First-principles data

rhombohedral InGaSeS [R3m, #160]; r2SCAN+rVV10; total magnetic moment per atom: 0.00 μB per atom
6R-CaGe2 [R-3m]; DFT-r2SCAN; total magnetic moment per atom: 0.00 μB per atom
orthorhombic BaLaIn4 [Pmma, #51]; DFT-r2SCAN; total magnetic moment per atom: 0.00 μB per atom
monoclinic Zn5N3 [C2/m, #12]; DFT-r2SCAN; total magnetic moment per atom: 0.00 μB per atom